First-principles data

Crystal	Space group	Case	Functional	Surface formation energy [J m-2]
orthorhombic Zr3ZnN (zirconium zinc nitride)	No. 63	(011) facet	r²SCAN	1.86